Calculated properties

With DFT-r2SCAN, we obtain for C on Si's site with added F near the interface of nitrided SiO2 on the polar faces of 4H-SiC (nitrided SiO2/4H-SiC interface 1 (Si face, (0001)), 0.7 Å into the 4H-SiC) (remark: one site in one model; not checked against measurements) a binding energy of F (positive for bound) referenced to the F interstitial 7.3 Å deep in 4H-SiC, EF at the valence-band maximum of 4H-SiC of 6.12 eV, an E_bind(F) w.r.t. F_i 7.3 Å into 4H-SiC, positive if bound, EF = E_midgap of 4H-SiC of 5.21 eV and a F trapping energy relative to the F interstitial 7.3 Å into 4H-SiC (positive = bound), EF = EC of 4H-SiC of 5.07 eV.

With DFT-PBEsol, we obtain for a defect pair of the hydrogen interstitial and molybdenum-site titanium (H_i–Ti_Mo) in 2H-MoS2 (2H polytype, at the measured lattice, charge -1, Cs symmetry, local vibrational mode: the highest of 3, mainly a stretch of S-H) (remark: the structure may be metastable in r2SCAN) an ω_harm of 2359 cm-1.